First-principles data

PBEsol predicts that C_B (site 1 of 2) in TaNbFe2B2 (Amm2) (1/10 substitution) has a density of states within about 0.4 eV of the Fermi level of 0.423 states/eV per atom, a spin polarisation near the Fermi level of -12.90 %, a net spin moment of the cell of 19.23 μB and a largest spin moment on one atom of 2.144 μB. HSE06 gives Pt2CoNiGa2 (P-1) a net moment of 0.36 μB per atom. MGGAC gives Ca2MoO5 (C2) (remark: doubtful) a mean electron mass of 7.94 electron masses. revTPSS gives ZrNb5Au2 (P-4m2) a density of states within about 0.4 eV of the Fermi level of 1.070 states/eV per atom. HSE06 gives fcc neptunium dihydride (remark: not the ground state) a net moment of 1.15 μB per atom. rSCAN predicts that the (001) surface of Cs2MoO2S2 (C2/c) (t_film = 13.1 Å) has an electron affinity of 3.04 eV. r2SCAN predicts that KTlInTiCl6 (R3) has an energy of formation of -1.66 eV per atom. LDA predicts that the (001) surface of calcium carbonate (P-1) (t_film = 12.5 Å) has an electron affinity of 1.49 eV. HLE17 gives CrSCl (P3m1) a calculated band gap of 1.10 eV. r2SCAN+SOC gives Ti_Sc (site 3 of 3) in Sc5ZrRu6 (C2/m) (1/10 substitution) a density of states within about 0.4 eV of the Fermi level of 0.713 states/eV per atom. mBEEF gives a neutral Al-on-Cr antisite (site 1 of 4) in Zr3Cr8Al (P3m1) (36-atom cell, from the pure elements) (remark: doubtful: it includes the strain energy of another functional's geometry) a defect formation energy of -1.04 eV. HSE06 predicts that the (110) surface of MoRh (P4/mmm) (t_film = 11.5 Å) has a calculated band gap of 0.00 eV. Experiment gives bulk MoRh (phase not stated) a band gap of 0 eV (a metal, no gap). HSE06 predicts that HfPdSn (P6_3mc) has a density of states within about 0.4 eV of the Fermi level of 0.178 states/eV per atom. PBEsol+DMFT predicts that V_Al[0] (8-fold site) in CrFe5Al4 (P4/mmm) (cell size N_atoms = 40) has a largest lasting moment of a d shell in the paramagnet of 1.032 μB and a largest instantaneous moment of a d shell of 2.033 μB. PBEsol gives the (11-20) surface of Mg4Ir2GeSi (P-6m2) (t_film = 4.2 Å) a density of states within about 0.2 eV of the Fermi level of 0.691 states/eV per atom. rVV10 gives HfSeTe (C2/m) a density of states within about 0.2 eV of the Fermi level of 0.121 states/eV per atom.